Compound & Symmetry & Theory & Share of the lattice thermal conductivity that is tunnelling between modes at 300 K by the Boltzmann equation in r2SCAN [%] & Mean width of the phonons, as a share of their frequency, at 300 K by the Boltzmann equation in r2SCAN [%] \\
\hline
Y₄C₇ (yttrium carbide) & P2₁/c & Boltzmann equation in r²SCAN & 6.48 & 1.45 \\